DFT results

Crystal  Case  Method  Remark  Initial-state oxygen 1s core-electron binding energy minus its mean value in the film without defects [eV]  ΔE<sub>B</sub>(O 1s, initial state) with respect to the same site in the defect-free cell [eV]
amorphous Ga-Zn-O with Ga:Zn = 1:2  O atom (bonded to 1 Ga and 2 Zn; 2.69 Å from the defect) at interstitial H (charge -1; as H on metal; nearest metals Zn at 1.6 Å, Zn at 1.6 Å, Ga at 3.0 Å, Zn at 3.5 Å and Zn at 3.6 Å)  r2SCAN  not checked against measurements; a learned potential made the glass; usually not the lowest form at this charge; includes a lasting rearrangement of the glass; without the cell's charged background, about 0.2 eV higher per unit of positive charge; with the core hole its sign may differ  -0.30  0.12
InGaZnO<sub>4</sub> with an amorphous structure  O atom (bonded to 2 Ga and 1 Zn; 3.02 Å from the defect) at an O vacancy (charge +2; the missing O was bonded to 1 In, 1 Ga and 2 Zn; nearest metals Zn at 1.9 Å, Ga at 2.0 Å, Zn at 2.4 Å, In at 2.5 Å and Ga at 3.2 Å)  r2SCAN  not checked against measurements; a learned potential made the glass; without the cell's charged background, about 0.2 eV higher per unit of positive charge; with the core hole its sign may differ  0.15  0.03
non-crystalline In–Ga–Zn oxide with [In]:[Ga]:[Zn] = 2:3:1  O atom (bonded to 1 Ga and 2 Zn; to 1 In, 1 Ga and 2 Zn without the defect; 3.07 Å from the defect) at an O vacancy (charge +2; the missing O was bonded to 2 In and 2 Zn; nearest metals In at 1.8 Å, Zn at 2.0 Å, Zn at 2.3 Å, In at 3.0 Å and Ga at 3.3 Å)  r2SCAN  not checked against measurements; a learned potential made the glass; without the cell's charged background, about 0.2 eV higher per unit of positive charge; with the core hole its sign may differ  0.13  -0.56
non-crystalline In–Ga–Zn oxide with [In]:[Ga]:[Zn] = 3:2:1  O atom (bonded to 1 In and 1 Ga; to 2 In and 1 Ga without the defect; 1.68 Å from the defect) at interstitial H (charge +1; as a hydroxyl; nearest metals In at 2.5 Å, Zn at 2.5 Å, Zn at 2.8 Å, In at 2.9 Å and In at 3.0 Å)  r2SCAN  not checked against measurements; a learned potential made the glass; without the cell's charged background, about 0.2 eV higher per unit of positive charge; with the core hole its sign may differ  -0.12  -0.18
amorphous Ga-Zn-O with Ga:Zn = 1:1  O atom (bonded to 3 Ga and 1 Zn; 2.87 Å from the defect) at interstitial H (charge +1; as a hydroxyl; nearest metals Zn at 2.2 Å, Zn at 2.5 Å, Ga at 2.7 Å, Zn at 2.7 Å and Ga at 2.8 Å)  r2SCAN  not checked against measurements; a learned potential made the glass; includes a lasting rearrangement of the glass; without the cell's charged background, about 0.2 eV higher per unit of positive charge; with the core hole its sign may differ  1.15  -0.10
amorphous In-Zn oxide (In:Zn = 2:1)  O atom (bonded to 2 In and 1 Zn; 2.63 Å from the defect) at an O vacancy holding one H (charge +1; as H on metal; the missing O was bonded to 3 In and 1 Zn; nearest metals In at 2.1 Å, Zn at 2.4 Å, In at 2.6 Å, In at 2.7 Å and In at 3.0 Å)  r2SCAN  not checked against measurements; a learned potential made the glass; includes a lasting rearrangement of the glass; without the cell's charged background, about 0.2 eV higher per unit of positive charge; with the core hole its sign may differ  0.06  -0.11
amorphous In-Ga-O with In:Ga = 2:1  O atom (bonded to 2 In and 1 Ga; 3.16 Å from the defect) at an O vacancy (charge 0; the missing O was bonded to 1 In and 2 Ga; nearest metals Ga at 1.7 Å, Ga at 2.0 Å, In at 2.4 Å, In at 2.9 Å and Ga at 3.7 Å)  r2SCAN  not checked against measurements; a learned potential made the glass; it may ionize in a larger cell; with the core hole its sign may differ  -0.03  -0.04
amorphous In-Ga-O with In:Ga = 1:1  O atom (bonded to 2 In and 1 Ga; 3.03 Å from the defect) at interstitial H (charge -1; as H on metal; nearest metals In at 1.8 Å, In at 2.1 Å, In at 3.1 Å, Ga at 3.3 Å and Ga at 3.3 Å)  r2SCAN  not checked against measurements; a learned potential made the glass; usually not the lowest form at this charge; includes a lasting rearrangement of the glass; without the cell's charged background, about 0.2 eV higher per unit of positive charge; with the core hole its sign may differ  -0.33  -0.15